Crystal & Symmetry & System & Functional & Result \\
\hline
Ti$_2$CuAl$_3$ & R$\bar{3}$m & - & MACE-MPA-0 (machine-learned potential) & bulk modulus B 124 GPa \\
BiSeO & I4/mmm & [001] axis strained uniaxially by +1% & DFT (r2SCAN) & energy relative to the unstrained structure 0.584 meV/atom; uniaxial normal stress (compression negative) 1.027 GPa \\